Simulation summary

Formula & Space group & System & Method & Remark & Result \\
\hline
Sb & Pm-3m & r2SCAN structure & LAK + Boltzmann transport with a constant mean free path & the same calculation in r2SCAN missed its lab check; without dispersion, so weakly bound layers or chains may lie too far apart; the lattice has imaginary phonons at 295 K in one or more functionals & ordinary Hall coefficient for ω$_{cτ}$ ≪ 1 at 295 K (R$_{H}$ < 0 for electrons) 0.252 ×10⁻¹⁰ m³/C \\
isolated Rh adatom at an Ge-alloyed A-type step edge on Rh(111) (Ge in alternate edge sites) & - & - & transition-state theory on RPBE with PBEsol's prefactor & the same calculation in r2SCAN+rVV10 missed its lab check on barriers; the adatom is metastable, as it's lower once it enters or rearranges the surface; the added element's arrangement is assumed & rate constant k(25 °C) per path for terrace hops 8e+09 s⁻¹; rate constant k(100 °C) per path for terrace hops 2.4e+10 s⁻¹; rate constant k(250 °C) per path for terrace hops 8.3e+10 s⁻¹ \\
clean Ru(0001) & - & surface Ru atom (bonded to 9 Ru, and to N of the adsorbate; 0.4 Å above the adsorbate-free surface's top heavy atom) beside reacted NF3 (split into N (on Ru) and 3 × F (on Ru)), at a coverage of 0.99/nm² & RPBE ΔSCF on r2SCAN+rVV10 geometries & its lab check passed, but had no case like this; other products may be lower & binding energy of the Ru 3d5/2 photoemission line (zero at the Fermi level, calibrated using one measured line) 280.91 eV; Ru 3d5/2 relative binding energy (substrate line set to zero) 0.91 eV \\
reduced-density amorphous InGaZnO$_{4}$ (ρ = 4.75 g cm⁻³) & - & Zn atom (neighbours O at 1.82, 1.89 and 2.06 Å; nearest metal Ga at 2.97 Å; 1.95 Å from the defect) at an O vacancy (charge +2; the missing O was bonded to 1 In, 1 Ga and 2 Zn; nearest metals Zn at 2.0 Å, Ga at 2.1 Å, Zn at 2.1 Å, In at 2.9 Å and Zn at 3.1 Å) & LAK on r2SCAN geometries & such values missed their lab check; a learned potential made the glass; the sign means little, as η is near 1 & C_Q (e²qQ/h) of ⁶⁷Zn 47.2 MHz; quadrupolar asymmetry parameter η$_{Q}$ 0.91 \\
β-Si3N4 & P63/m & interstitial H next to interstitial H, in its lowest form at each charge & DD-r2SCAN & the pair may not be bound; not checked against measurements & min eig(P$_{ij}$), elastic dipole tensor, q = +2, E$_{F}$ − E$_{VBM}$ = 0 (positive for expansion) 4.1 eV; middle eigenvalue of the elastic dipole tensor, charge state +2, E$_{F}$ at the valence band maximum (positive for lattice expansion) 9.2 eV; P$_{max}$(q = +2, E$_{F}$ = E$_{VBM}$), largest eigenvalue of the elastic dipole tensor (positive = expansion) 9.2 eV \\
alpha-cristobalite SiO$_{2}$ (101) surface, single silanol coverage 4.9 /nm² & - & reaction O-H* + MoOCl4 → O-MoOCl3* + HCl (first ligand exchange), in-plane supercell area 1.63 nm² & RPBE//r2SCAN+rVV10 & not checked against measurements & adsorption energy before reaction (negative if bound) 0.29 eV; energy change on going from the separated reactants to the separated products 0.43 eV; E$_{rxn}$ at the most stable site found (separated products vs. separated reactants) 0.29 eV; E$_{rxn}$ with the gaseous product still adsorbed, relative to the separated reactants 0.31 eV; energy cost of desorbing the gaseous product from the surface 0.12 eV \\
the gas-phase ion-pair formation e⁻ + AlMe2(Me-amd) → AlMe2⁺ + Me-amd⁻ + e⁻ & - & Me-amd: N,N'-dimethylacetamidinato & PBE0-D3(BJ)//ωB97X-D3(BJ) & not checked against measurements & thermochemical threshold at 0 K 9.58 eV \\
freestanding (110)-oriented HfO$_{2}$ thin film 8 cation layers thick, cut from the ferroelectric orthorhombic Pca2_1 phase & - & polar c axis, 1 O replaced with F (2 F per O) on each face of a 36 Å² surface cell & r2SCAN+rVV10 & not checked against measurements & γ$_{surf}$ (mean of both faces, relative to the crystal and free HF and H2O at 0 K) 0.62 J m-2; excess energy over the bulk monoclinic (P21/c) polymorph and free HF and H$_{2}$O molecules at 0 K 222.2 meV per cation; relative energy of the parent bulk polymorph, referenced to bulk monoclinic P21/c 44.8 meV per cation; oxygen-to-fluorine substitution energy of the bare film per O replaced by 2 F (reactant HF, byproduct H$_{2}$O, negative if favorable) -3.303 eV; magnitude of the vacuum potential step across the slab 0.00 eV; change in ionization potential relative to the bare film (from the bulk VBM, averaged over both surfaces) 2.15 eV \\
the reaction CHNH2* → CNH2* + H* on Al/Rh-terminated RhAl(110) & - & - & optB88-vdW//rev-vdW-DF2 & the same calculation in rev-vdW-DF2 missed its lab check & E$_{TS}$ − E$_{IS}$, with the adsorbed reactant as initial state 0.79 eV \\
substitutional I on one Si site 1.5 Å below the Si-terminated CoSi$_{2}$(111) surface & - & - & r2SCAN+rVV10 on rescaled rev-vdW-DF2 geometries & the same calculation in rev-vdW-DF2 missed its lab check on pure metals; the thin clean slab is slightly more stable with its upper planes slid; metastable, as the impurity lies over 1 eV lower away from the site & substitution energy of I for Si (I referenced to gas-phase HI minus ½ H$_{2}$, Si to solid Si) 3.61 eV; energy of the impurity at this site relative to the same kind of site 6.1 Å deep (negative means more stable here) -0.20 eV \\
orthorhombic Hf$_{0.5}$Zr$_{0.5}$O$_{2}$ sandwiched between W(001) electrodes & - & O atom (bonded to 1 Zr at 1.90 Å and 1 W at 1.91 Å with an angle of 142°; 1.7 Å into the orthorhombic Hf0.5Zr0.5O2 from the electrode's outer plane that the polarization points away from) in a stack & PBEsol ΔSCF on r2SCAN geometries & atoms' shifts narrowly missed their lab check; one small model of the interface; the oxide's binding energies are probably too high & oxygen 1s photoelectron binding energy E$_{b}$ below the Fermi level, calibrated to one experimental reference line 530.94 eV \\
second intermediate in the aqueous cleavage of the Si-N bond of Si(OH)3-NH2 (a cluster model of silicon nitride) by acid hydrolysis with H3O⁺ & - & 4 further explicit waters, etchant at 1 mol/L, associative path; at this point: adduct & B3LYP-D4/C-PCM & - & internuclear distance of the scissile Si–N bond to the leaving group 1.964 Å \\
initially bare Al(100), after adsorbing 18.9 H per nm² & - & 1.27 nm² cell & r2SCAN+rVV10 & - & avg. Bader partial charge prior to modification, surface Al binding 3 added H 0.00 e; ⟨q$_{Bader}$⟩ after modification, surface Al coordinated by 3 added H 1.42 e; starting mean length of the surviving Al–Al back bonds at surface Al to which 3 added H will be bonded 2.839 Å; mean d(Al–Al) of intact back bonds, post-modification, surface Al with 3 added H 2.831 Å \\
Si (elemental silicon) & - & substitutional I (ISi), defect charge +1, concentration 1e20 cm⁻³, carrier-phonon scattering not included & r2SCAN + T-matrix and Boltzmann transport & this method missed its lab check on dopants that give free carriers; rough, as its electronic state depends on the k-points & average phonon-defect scattering rate at 1 THz 1.0 ns⁻¹; average phonon-defect scattering rate at 1.5 THz 11 ns⁻¹; average phonon-defect scattering rate at 2 THz 480 ns⁻¹; average phonon-defect scattering rate at 3 THz 85 ns⁻¹; average phonon-defect scattering rate at 4 THz 170 ns⁻¹; average phonon-defect scattering rate at 6 THz 120 ns⁻¹ \\
reaction Ni(iPr-amd)2* + H* → Ni(iPr-amd)* + HiPr-amd* on Ni/Si-terminated NiSi(111) & - & HiPr-amd: N,N'-diisopropylacetamidine, iPr-amd: N,N'-diisopropylacetamidinate & harmonic transition-state theory on optB88-vdW//rev-vdW-DF2 & the same calculation in rev-vdW-DF2 missed its lab check on barriers; the path may rise further; the barrier may be far too high, as the path may not begin at the reactant's lowest pose; only an estimate, as no saddle converged & log₁₀(k$_{1}$/s⁻¹), forward step, per site with θ = 1 for each adsorbed reactant, T = 200 °C -8.9; log₁₀(k$_{1}$/s⁻¹), forward step, per site with θ = 1 for each adsorbed reactant, T = 300 °C -5.2; log₁₀(k$_{1}$/s⁻¹), forward step, per site with θ = 1 for each adsorbed reactant, T = 400 °C -2.7; base-10 logarithm of the per-site reverse rate constant in s⁻¹ at 300 °C and unit coverages -22.1 \\
cubic SiC (3C, F-43m) with 3.12% of the carbon atoms replaced by tin (1.5×10²¹ cm⁻³) & - & periodically repeated neutral dopants, lattice constants fixed at the undoped r2SCAN values, no SOC & TASK on r2SCAN geometries & not checked against measurements; the valence band edge is ill-defined & theoretical mean energy of the lowest impurity band in the gap (above the valence band edge) 0.57 eV; theoretical bottom of the lowest impurity band in the gap (above the valence band edge) 0.40 eV; theoretical top of the lowest impurity band in the gap (above the valence band edge) 1.11 eV; filling of the lowest impurity band in the gap 100 %; share on Sn of the lowest impurity band in the gap 34 %; share on Sn's neighbors of the lowest impurity band in the gap 21 % \\
the gas-phase reaction Mo(EtCp)(CO)2(NO) + H2 → MoH(CO)2(NO) + EtCpH & - & - & transition-state theory on PBE0-D3(BJ) & not checked against measurements; the saddle lies below the separated products; oxidative addition wasn't searched & log10 of the reaction frequency per molecule (s⁻¹) in 100 Pa of co-reactant at 200 °C -22.9; log10 of the reaction frequency per molecule (s⁻¹) in 100 Pa of co-reactant at 300 °C -17.0; log10 of the reaction frequency per molecule (s⁻¹) in 100 Pa of co-reactant at 400 °C -13.4 \\
bulk Ir & Fm-3m & etch reaction Ir(s) + 3 Hacac(g) → Ir(acac)3(g) + 1.5 H2(g) & r2SCAN+rVV10 & - & energy of the overall reaction per atom removed 1.27 eV \\
clean Mo(110) & - & ordered monolayer of the amine C8H19N (R-NH2 → RNH2*, R = octyl) & rev-vdW-DF2 & not checked against measurements; a small difference, which magnifies errors & reaction energy per additional molecule as coverage goes from 3.58 to 4.09 nm⁻² (negative if favourable) -0.9 eV; reaction energy per additional molecule as coverage goes from 4.09 to 4.77 nm⁻² (negative if favourable) -1.4 eV \\
neutral As atom interacting with a neutral Rh atom in vacuum & - & sign convention: + for a positive Rh end, state: lowest found & scalar-relativistic r2SCAN & - & μ(R = 1.3 Å) -1.64 D; μ(R = 1.4 Å) -1.10 D; μ(R = 1.5 Å) -0.67 D; μ(R = 1.6 Å) -0.33 D; μ(R = 1.8 Å) 0.15 D; μ(R = 2 Å) 0.55 D \\
a-InGaZnO (In:Ga:Zn = 2:1:3) & - & O atom (neighbours Zn at 1.91 Å (which has 4 O), Zn at 1.91 Å (4 O), Zn at 1.96 Å (4 O), Zn at 2.30 Å (5 O); 2.58 Å from the defect) at an O vacancy (charge +2; the missing O was bonded to 1 In and 2 Zn; nearest metals Zn at 2.2 Å, Zn at 2.3 Å, In at 2.4 Å, Zn at 3.1 Å and In at 3.1 Å) & LAK on r2SCAN geometries & such values missed their lab check; a learned potential made the glass & ¹⁷O quadrupolar coupling constant C_Q 4.26 MHz; quadrupolar asymmetry parameter η$_{Q}$ 0.39 \\
oxygen vacancy near the a-Al$_{2}$O$_{3}$/a-InGaZnO$_{4}$ interface & - & at a depth of 1.6 Å in amorphous InGaZnO$_{4}$ from interface 2, with 2 In and 2 Zn nearest neighbors & hybrid DFT (HSE06) & one site in one model & net spin polarization N↑ − N↓ in charge state +2 0.00 μ_B; shortest distance between neighboring atoms across the vacancy, Zn-In, charge state +2 3.00 Å \\
4H-carborundum & - & Pt at the C position (PtC), 2a site, CN = 4 (Si), d$_{avg}$ = 1.89 Å & hybrid DFT (HSE06) & a charge may not be stable & lowest stable charge state -1 e \\
H interstitial in 3:2:1 (In:Ga:Zn) amorphous In-Ga-Zn oxide & - & 174-atom cell, configuration 1, Fermi energy at the conduction band edge, ½H$_{2}$ reference & HSE06 (relaxed in HSE06) & a learned potential made the glass; not checked against measurements; includes a lasting rearrangement of the glass & formation energy of a hydroxyl with two nearby trapped electrons at the most stable site in charge state -1 -0.11 eV \\
N(CH$_{3}$)$_{3}$/θ-CuAl$_{2}$(001) (Al-terminated) & - & - & r2SCAN+rVV10//rev-vdW-DF2 & the same calculation in rev-vdW-DF2 missed its lab check on binding energies & free energy of adsorption with harmonic vibrational contributions at 200 °C and 10 Pa 0.22 eV; free energy of adsorption with harmonic vibrational contributions at 300 °C and 10 Pa 0.47 eV; free energy of adsorption with harmonic vibrational contributions at 400 °C and 10 Pa 0.72 eV \\
(100) HfF$_{4}$ & - & ligand transfer F* + SiCl2(CH3)2 → Cl* + SiFCl(CH3)2, which hands Cl to a top Hf atom (originally bonded to 6 F), 1.52 nm² slab cell & transition-state theory on RPBE//r2SCAN+rVV10 & r2SCAN+rVV10 missed its lab check on barriers & log10 of the rate in s⁻¹ at which a free site reacts over the barrier with the gas at 1 Torr, 150 °C -15.8; log10 of the rate in s⁻¹ at which a free site reacts over the barrier with the gas at 1 Torr, 250 °C -12.8; log10 of the rate in s⁻¹ at which a free site reacts over the barrier with the gas at 1 Torr, 350 °C -10.8 \\
amorphous Al$_{2}$O$_{3}$ with a surface OH density of 7.2 nm⁻² & - & surface Al atom (bonded to 4 O, and to C of the adsorbate; 1.5 Å below the adsorbate-free surface's top heavy atom) beside reacted AlMe3 (split into C2H6Al (on O) and CH3 (on Al)), at a coverage of 0.90/nm² & r2SCAN ΔSCF on r2SCAN+rVV10 geometries & its lab check passed, but had no case like this; one small patch, and a learned potential made the glass; the surface is metastable, as it has a lower form; other products may be lower & Al 2p3/2 relative binding energy (substrate line set to zero) -0.26 eV; Al 2p3/2 initial-state shift vs. the substrate line -0.29 eV; Al 2p3/2 final-state shift vs. the substrate line 0.03 eV \\
gaseous CF3O⁻ & - & singlet, anion of: trifluoromethoxy radical & ωB97X-D3(BJ) & - & Hirshfeld atomic charge of each F -0.22 e; Hirshfeld charge q(C) 0.14 e; Hirshfeld charge q(O) -0.48 e \\
perovskite-type GdScO$_{3}$ & - & (001) film at +3% biaxial strain, space group Cc, pseudocubic axes a ≤ b & PBEsol on r2SCAN+rVV10 geometries & not checked against measurements & avg. Gd Born effective charge (BEC, aa component) 3.91 e; average Z*$_{bb}$(Gd) 3.91 e; average Born effective charge of Gd along the c axis 3.90 e; avg. Sc Born effective charge (BEC, aa component) 3.91 e; average Z*$_{bb}$(Sc) 3.91 e; average Born effective charge of Sc along the c axis 3.98 e \\
ZrO$_{2}$:Si (6.25 cat%) in the monoclinic P21/c phase & - & stress-free, Zr$_{30}$Si$_{2}$O$_{64}$ SQS supercell, one configuration & HSE06 on r2SCAN+rVV10 geometries & not checked against measurements & highest occupied level relative to that of the polar Pca2_1 phase, aligned at the anions -0.05 eV; CBM position referenced to the CBM of the polar Pca21 phase, using anion alignment -0.08 eV \\
AlN (aluminium nitride) & - & O-vacancy pair (ON–VAl), lowest-energy configuration for each charge state & DD-r2SCAN & the spin is unsure; not checked against measurements & lowest eigenvalue of the elastic dipole tensor in charge state 0 (positive for lattice expansion) 1.8 eV; middle principal value of the elastic dipole tensor P$_{ij}$ at q = 0 (positive = expands the crystal) 1.9 eV; P$_{1}$ in the 0 charge state (elastic dipole principal values ordered P$_{1}$ ≥ P$_{2}$ ≥ P$_{3}$, positive for dilatation of the crystal) 6.5 eV \\
Sb on Sn's site beside a vacancy of S in free-standing monolayer 1T-SnS2 & - & - & rev-vdW-DF2 & a lower bound, as the guest's own compounds aren't counted; not checked against measurements & E$_{form}$ (neutral, Sn-rich, solid Sb reservoir) 1.45 eV; E$_{form}$ (neutral, S-rich, solid Sb reservoir) 0.89 eV \\